Crystal, Symmetry, System, Theory, Result
LiZnBO3, C2/c, -, "a calculation of effective masses (r²SCAN on HSE06's structure, without spin-orbit coupling)", mean hole mass 3.26 mₑ; density-of-states mass of the electrons 0.52 mₑ; electron mass in the lightest direction 0.48 mₑ; electron mass in the heaviest direction 0.56 mₑ; electrons' distance to the next band at their edge 1.53 eV; density-of-states mass of the holes 5.77 mₑ
Ba3Ge3H2, C2/m, -, r²SCAN+rVV10, energy of formation -0.65 eV/atom
PtInAl, F-43m, -, r2SCAN meta-GGA, density 9.50 g/cm³; energy above competing phases 107 meV/atom; cohesive energy 4.59 eV/atom; states at Fermi level 0.37 per eV per atom
Ho2MgNi2, P4/mbm, element: Mg, r2SCAN meta-GGA, mean screening shift of Mg 2p3/2 0.03 eV